Computed values

- Cu4CdCaSn2S8 [P-42m, #111]: GGA-PBEsol (remark: doubtful: the gap is so narrow that the bands may be inverted) hole mass (harmonic mean over directions) 0.162 m_e
- HfTiO4 [P-4m2], on the lattice of HfZrO4: HSE theoretical band gap 3.50 eV; vs measured: HfTiO4 (orthorhombic, Pbcn): optical gap 3.42 eV (film, annealed, indirect allowed transition, XPS Hf:Ti 0.38:0.62, optical absorption)